DFT results

Within N12-SX, the Cd2RaP2 (11-20) surface (P-3m1) (film 11.0 angstroms in thickness) is found to have a calculated minimum direct band gap of 1.191 eV.
K substituting for La in tetragonal LaVO4 (I41/amd) (1 in 6) was studied in TM (remark: doubtful), where its net spin magnetisation per cell equals 1.999 μ_B and its maximum spin magnetic moment on a single atom equals 0.149 μ_B.
Within DFT (PBEsol), CoAsTe (P213) is found to have a conduction-band effective mass of 1.37 m₀.
Within HSE06 hybrid DFT, the ordered InAs0.4Sb0.6 (100) surface (Imm2) (film 9.0 angstroms in thickness) is found to have a calculated electronic band gap of 1.4 eV. As measured, bulk InAs0.4Sb0.6 (alloy, F-43m) has an optical gap of 0.1 eV (298 K, approximate composition of gap minimum; may be raised by Moss-Burstein shift, optical absorption).